DFT results

Sn at the Σ11 (332)[1-10] symmetric tilt grain boundary in bcc Mo, substituting for Mo 2.5 Å from the boundary plane, one solute atom per 0.93 nm²
functional: r²SCAN
remark: this method missed its lab check
segregation energy relative to a substitutional site in bulk Mo (negative = favorable segregation): -0.61 eV